First-principles data

[RPBE on rescaled r2SCAN geometries] Al in Fm-3m, cleavage through a sheet of interstitial N in the (111) plane, 3.63 N per nm² or 1 per 4 primitive cells of the plane, neutral cell, cut between atomic planes 2.30 Å apart (remark: not checked against measurements): change in relaxed cleavage energy per nitrogen atom (energy of segregation from the crystal to the cleaved surface, negative means embrittlement) = -0.45 eV, relative change in relaxed cleavage energy compared with the pristine crystal = -16.5 %, relaxed work of separation W_sep (both surfaces combined) = 1.264 J/m2
[PBEsol on rescaled r2SCAN geometries] Rh in Fm-3m, cleavage through a sheet of interstitial N in the (111) plane, 4.0 N per nm² or 1 per 4 primitive cells of the plane, neutral cell, cut between atomic planes 2.19 Å apart (remark: not checked against measurements; may be of another magnetic state): change in relaxed cleavage energy per nitrogen atom (energy of segregation from the crystal to the cleaved surface, negative means embrittlement) = -2.17 eV, relative change in relaxed cleavage energy compared with the pristine crystal = -28.6 %, relaxed work of separation W_sep (both surfaces combined) = 3.50 J/m2